Computed values

Within r²SCAN, Ba₂Bi₂MnO₆ (Imm2, #44) is found to have an E_f of -2.01 eV per atom.

Within r²SCAN, LuBC (Cmcm, #63) is found to have an E_f of -0.61 eV per atom.

Within r²SCAN, K₂PtIn (I4̄2m, #121) is found to have an E_f of -0.20 eV per atom.

Within r2SCAN+rVV10, NpB2O6 (C2) is found to have an E_f of -2.76 eV per atom.